Calculated properties

Mg4 O8 Si1 Sn1 in C2/m, no. 12 was studied in MACE-MPA-0 (machine-learned potential), where its incompressibility equals 143 GPa.
La1 Si2 Zn3 in P6/mmm, no. 191 was studied in PBE, where its incompressibility equals 76 GPa.